Computed values

compound & case & theory & remark & adsorption energy, negative when adsorption is favourable [eV] \\
\hline
iPrOH adsorbed on β-Si3N4(0001) with 6.0 F and 6.0 NH per nm² & coverage 0.67 per nm², intact & HSE06-D3//r2SCAN+rVV10 & not checked against measurements & -0.60 \\